| Compound | System | Method | Remark | Result |
|---|---|---|---|---|
| polar o-phase (Pca21) Hf$_{0.5}$Zr$_{0.5}$O$_{2}$ (100) film with 6 layers of metal ions and vacuum on both sides | polar axis c, Hf and Zr in alternate planes, with 2 × (O replaced by NH) on each face per 26 Å² cell | one-shot HSE06 on r²SCAN+rVV10 orbitals and geometries | not checked against measurements; sensitive to the arrangement of H; the k-mesh can miss a band edge | ionization potential of the positively poled surface 5.87 eV; IP (P⁻ surface) 6.04 eV; EA of the positively polarized surface 1.70 eV; E$_{ea}$ (negatively polarised face) 1.87 eV; theoretical electronic band gap (counting any surface states) 4.17 eV |
| a free-standing (110) film of 6 cation layers cut from tetragonal (P42/nmc) ZrO2 | indexed on a 3.6 × 3.6 × 5.2 Å cell, with 2 × (O replaced by NH) on each face per 26 Å² cell | HSE06 on r²SCAN+rVV10 geometries | this method missed its lab check; it may have no barrier to the lower form; sensitive to the arrangement of H; only metastable; the k-mesh can miss a band edge | IP (bulk VBM, average of both sides) 6.83 eV |
| free-standing (010) slab of monoclinic (P21/c) HfO$_{2}$ with 4 cation layers | bare | one-shot HSE06 on r²SCAN+rVV10 orbitals and geometries | not checked against measurements; it may have no barrier to the lower form; only metastable; the k-mesh can miss a band edge | ionisation energy (mean of both faces) 8.55 eV; electron affinity referenced to the mean vacuum level of the two surfaces 3.25 eV; theoretical electronic band gap (counting any surface states) 5.30 eV |